Task: estimate the DFT-r2SCAN result for cubic Pt3LiO4 in Pm-3n.
Answer: theoretical density 11.96 g/cm³, crystal binding energy relative to isolated atoms 4.65 eV/atom and DOS at E_F 0.12 per eV per atom

Task: estimate the DFT-r2SCAN result for cubic V3B in Pm-3n.
Answer: bulk modulus K 209 GPa

Q: What does DFT-HSE06 give for tetragonal In3Tl5Se8 in P-42m?
A: The calculated bandgap is 0.94 eV.

Q: What does DFT-r2SCAN give for monoclinic MoThTe2O9 in C2/c?
A: The formation energy is -2.13 eV/atom.

Q: What does DFT-r2SCAN give for SrCaOs4As4 in P4/mmm (no spin)?
A: The modulus of elasticity in shear is 48 GPa and the Young modulus is 124 GPa.

Q: What does DFT-HSE06 give for cubic Na3PSe4 in I-43m?
A: The calculated smallest direct band-gap energy E_g,dir is 2.01 eV.

Task: estimate the r²SCAN+rVV10 result for cubic CuCsCl2 in Pa-3.
Answer: theoretical density 3.04 g/cm³, energy above the convex hull of competing phases 99 meV per atom and crystal binding energy relative to isolated atoms 3.30 eV/atom

Task: estimate the DFT-r2SCAN result for monoclinic MoAs2P6 in C2/m.
Answer: theoretical density 4.18 g/cm³, energy above the convex hull of competing phases 61 meV per atom, crystal binding energy relative to isolated atoms 3.68 eV/atom and DOS at E_F 0.08 per eV per atom

Task: estimate the r²SCAN+U result for Sr2Co2O5 in Pnma.
Answer: net spin moment 0.00 μ_B/atom

Q: What does DFT-r2SCAN give for orthorhombic Na3SbS4 in Pban?
A: The calculated bandgap is 1.45 eV.

Task: estimate the a fit to the RPA's screening (on r²SCAN's bands) result for matlockite-type BiOBr.
Answer: range-separation parameter μ 1.27 Å⁻¹

Q: What does DFT-r2SCAN give for CaCd4O5 in I4/m?
A: The theoretical density is 7.20 g/cm³, the energy above the convex hull of competing phases is -3 meV per atom and the crystal binding energy relative to isolated atoms is 3.72 eV/atom.

Q: What does DFT-HSE06 give for orthorhombic CuHoS2 in Pnma (remark: 4f levels left out)?
A: The calculated smallest direct band-gap energy E_g,dir is 2.68 eV.

Q: What does DFT-PBE give for orthorhombic OsNbAs in Pnma?
A: The mean atomic volume is 15.8 Å³ per atom.

Task: estimate the DFT-HSE06 result for orthorhombic CrNaO4 in Cmcm.
Answer: calculated smallest direct band-gap energy E_g,dir 2.11 eV

Q: What does r²SCAN+U+rVV10 give for layered MnLi2O3?
A: The theoretical density is 3.97 g/cm³ and the energy above the convex hull of competing phases is -85 meV per atom.
In experiments on it, the density is 3.9 g/cm³ (monoclinic).

Q: What does DFT-PBE give for monoclinic Hf7O11N2 in C2/m?
A: The formation energy is -3.08 eV/atom.

Q: What does PBE+U linear response, Monte Carlo give for perovskite NiKF3 (transition: Néel)?
A: The Néel temperature from linear-response theory is 194 K.
In experiments on NiKF3 (Pm-3m), the Néel temperature is 246 K (perovskite, single crystal).

Task: estimate the HSEsol result for CuPt-ordered In0.5Al0.5P in R3m.
Answer: calculated bandgap 1.94 eV
In the lab, In0.5Al0.5P (alloy, F-43m) shows a smallest direct gap of 2.61 eV (film, 6e+17 carriers per cm³, p-type cladding layer in laser structure, photoreflectance).

Task: estimate the DFT-r2SCAN result for tetragonal Be4Fe8Th in I4/mmm.
Answer: theoretical density 7.70 g/cm³, energy above the convex hull of competing phases 67 meV per atom, crystal binding energy relative to isolated atoms 4.54 eV/atom and DOS at E_F 0.43 per eV per atom

Task: estimate the DFT-r2SCAN result for tetragonal Cr4VGeB2 in I4/mcm.
Answer: net spin moment 0.41 μ_B/atom

Task: estimate the DFT-r2SCAN result for cubic CuScGe in F-43m (without spin polarization).
Answer: formation energy -0.63 eV/atom

Task: estimate the DFT-PBE result for tetragonal ZrNiLi2O4 in P4/mmm.
Answer: net spin moment 0.00 μ_B/atom

Task: estimate the DFT-PBE result for BaHfN2 in P4/nmm.
Answer: mean atomic volume 18.2 Å³ per atom